Simulation summary

| formula | symmetry | system | functional | remark | result |
|---|---|---|---|---|---|
| zincblende CdTe | F-43m, cubic | arsenic–chlorine complex (As_Te–Cl_Te), charge 0, Cs symmetry, atom: the defect's Cl, with 3 Cd as neighbours | PBEsol at r2SCAN's lattice | the structure may be metastable in r2SCAN | highest single-atom vibrational wavenumber in a 64-site cell with one k-point and all other atoms frozen 121 cm-1 |
| non-polar orthorhombic (Pbcn) Hf0.5Zr0.5O2 with Al on 6.25% of the cation sites and F on 3.12% of the anion sites | - | stress-free, one quasi-random Hf15Zr15Al2O62F2 cell | r²SCAN | not checked against measurements | energy difference from the polar Pca2_1 phase, E − E(Pca2_1) 22.6 meV per formula unit |
| c-Si | - | sulfur–selenium complex (S_Si–Se_Si), net magnetization 0 μB (q = +2), 1 μB (q = +1) | DD-r2SCAN | such barriers missed their lab check, and real ones can be far lower | Marcus barrier for electron capture in charge state +2 1.80 eV |
| amorphous SiO2 surface with 4.1 OH groups per square nanometer | - | reaction O-H* + O-Y(MeCp)2* → (O)2Y(MeCp)* + MeCpH (later ligand exchange; following O-H* + Y(MeCp)3 → O-Y(MeCp)2* + MeCpH; the grafted Y is bonded to one O and one OH of the surface), calculated in a cell of 1.45 square nanometers | r2SCAN+rVV10 | one patch of a glass that a learned potential made | TS bond length of the new H-C bond 1.36 Å; TS bond length of the scissile O-H bond 1.31 Å; Y-C distance at the transition state (a bond that the reaction breaks, shortest of 5) 2.68 Å; Y-C distance at the transition state (a bond that the reaction breaks, longest of 5) 2.80 Å; saddle-point imaginary-mode frequency (lower bound) 1172 cm-1 |
| Si2N2O | Cmc21, orthorhombic | palladium interstitial (Pd_i), in the lowest-energy configuration along its migration path | r²SCAN | a rival form or path lies close; the supercell may bias an open shell's anisotropy; not checked against measurements | minimum principal component of the elastic dipole tensor, charge state +1, Fermi level at the valence band maximum (positive for expansion) -2.9 eV; second-largest principal value of the elastic dipole tensor Pij at q = +1 with the Fermi level at the valence band edge (positive sign for expansion) 0.3 eV; largest principal value of the elastic dipole tensor in charge state +1 with the Fermi level at the VBM (positive for lattice expansion) 3.4 eV |
| Ta at an Nb site in a-Ni60Nb40 | - | averaged over the different sites | RPBE on r2SCAN geometries | not checked against measurements; a learned potential made the glass; only 2 sites gave a value | substitutional defect formation energy (bulk Ta and bulk Nb reservoirs) -0.07 eV |
| the reaction N2H4* + F* → NH2NH* + HF* on Ir(111) precovered with 7.8 F per nm² | - | 1.03 nm² cell | harmonic transition-state theory on rev-vdW-DF2 | this method missed its lab check on clean surfaces' barriers; a lower minimum lies just before the saddle; may be too fast, as any rise to the separated fragments isn't counted | lg(kf/s⁻¹) at 200 °C, site-normalised, unit coverages 7.0; lg(kf/s⁻¹) at 300 °C, site-normalised, unit coverages 8.1; lg(kf/s⁻¹) at 400 °C, site-normalised, unit coverages 8.8 |
| gaseous MnCp(CO)(PF3) | - | name: carbonyl(cyclopentadienyl)(trifluorophosphine)manganese | B2GP-PLYP-D3(BJ)//ωB97X-D3(BJ) | not checked against measurements; spin-contaminated; an electronic state is unsure | first VDE of the corresponding monoanion 2.14 eV |
| Ge:Cd (Fd-3m, 3.12 at.% substitutional, N_Cd = 1.4×10²¹ cm⁻³) | - | periodic charge-neutral doping, pristine r2SCAN lattice constants, SOC not included, using the L-valley conduction band edge | TASK on r2SCAN geometries | not checked against measurements | shift of the lowest split CBM level upon doping 0.084 eV; fraction of conduction-band-edge spectral weight in the lowest of the split levels 70 %; change in energy on doping of the second-lowest level arising from the conduction band edge splitting 0.506 eV; Bloch spectral weight of the next-to-lowest level of the split CB edge 15 % |
| single absorbed water molecule (intact H₂O or 2 OH) in bulk amorphous In-Ga oxide, In:Ga = 3:1 | - | at a site beside a void where it rests at charge 0 as two hydroxyls, with O bonded to In at 2.06 Å, In at 2.16 Å, and O bonded to In at 2.17 Å, In at 2.21 Å | DD-PBE0 | a learned potential made the glass; not checked against measurements, and a related check on crystals missed; one site in one model; includes a lasting rearrangement of the glass | E(2 OH) − E(intact molecule) -0.58 eV |
| RuSi | Pm-3m, cubic | vacancy-mediated copper diffusion, substitutional on the Si site, paired with a Si vacancy, chemical potentials limited by the elemental phases or spontaneous vacancy formation, competing compounds neglected | RPBE on r2SCAN geometries | the same calculation in r2SCAN missed its lab check; may not be converged with the cell's size; diffusion in real samples may be far faster | activation energy of diffusion with equilibrium vacancies, Ru-rich 2.21 eV; activation energy of diffusion with equilibrium vacancies, Si-rich 2.68 eV |
| bare NiAl(110) | - | ordered monolayer of C6H6O (R-OH → RO* + ½ H2, R = phenyl), 4.33 molecules per nm², 2 per cell | r2SCAN+rVV10 on rev-vdW-DF2 geometries | not checked against measurements | energy of reaction per attached molecule starting from the unfunctionalised substrate and the gas (negative if downhill) -1.15 eV; Φ_bare 4.86 eV |
| clean (10-10)-oriented GaN surface | - | surface Ga atom (bonded to 3 N, and to 2 F of the adsorbate; level with the adsorbate-free surface's top heavy atom) beside intact adsorbed MoF6, surface coverage 1.01 nm⁻² | HSE06 ΔSCF on r2SCAN+rVV10 geometries | its lab check passed, but had no case like this | binding energy offset of the gallium 2p3/2 photoemission peak from the substrate's own peak 1.41 eV |
| interstitial Zn atom in the vicinity of the a-Al2O3/a-InGa3Zn2O8 interface | - | 1.6 Å into the amorphous Al2O3 from interface 2, bonded to 4 O at charge +2, Fermi level at the VBM of amorphous InGa3Zn2O8, against hcp Zn | r²SCAN | one site in one model; not checked against measurements | formation energy for a defect charge of +2 -4.36 eV |
| amorphous indium gallium zinc oxide with an atomic ratio of In:Ga:Zn = 1:3:2 | - | Zn atom (bonded to 4 O at 1.94 to 2.04 Å), melt-quench model no. 8, without defects | HSE06 on r2SCAN geometries | such values missed their lab check; a learned potential made the glass | QCC C_Q for Zn-67 14.5 MHz |
| amorphous In-Zn oxide (In:Zn = 1:2) | - | 11 O atoms (those within 4 Å of the defect) at an O vacancy (charge +2; the missing O was bonded to 2 In and 2 Zn; nearest metals In at 2.4 Å, Zn at 2.5 Å, Zn at 2.7 Å, In at 2.8 Å and Zn at 2.9 Å) | r²SCAN | not checked against measurements; a learned potential made the glass; includes a lasting rearrangement of the glass; without the cell's charged background, about 0.2 eV higher per unit of positive charge | mean initial-state ΔEB(O 1s) relative to the same atoms with no defect 0.16 eV |